Computed values

Calculations on Ti<sub>2</sub>HfCN<sub>2</sub> (P3m1) with PET-OMat-S (machine-learned potential) yield a formation enthalpy of -1.50 eV atom⁻¹.

With MACE-MPA-0 (machine-learned potential), we obtain for TaHf<sub>2</sub>ScO<sub>8</sub> (I-4) a formation enthalpy of -3.48 eV atom⁻¹.

With GGA-PBE, we obtain for Cd5HgTe6 (P3m1) a formation enthalpy of -0.40 eV atom⁻¹.

With MS2, we obtain for ordered Ba<sub>0.5</sub>Ca<sub>0.5</sub>SnO<sub>3</sub> (P4/mmm) (remark: doubtful: it includes the strain energy of another functional's geometry) a formation enthalpy of -2.39 eV atom⁻¹.

Calculations on ScBP<sub>2</sub> (P3m1) with MACE-MPA-0 (machine-learned potential) (remark: doubtful: it relaxed to a cell whose proportions differ from the given one's by over 8%) yield a formation enthalpy of -0.31 eV atom⁻¹.

With PBE+U, we obtain for FeCo<sub>4</sub>SbO<sub>8</sub> (C2/m) a formation enthalpy of -1.57 eV atom⁻¹.

Calculations on GaInCd<sub>3</sub>O<sub>6</sub> (R3m) with GGA-PBEsol yield a formation enthalpy of -1.23 eV atom⁻¹.

With MACE-MPA-0 (machine-learned potential), we obtain for ZnSnS2 (P-6m2) (remark: doubtful: it includes the strain energy of another functional's geometry) a formation enthalpy of -0.44 eV atom⁻¹.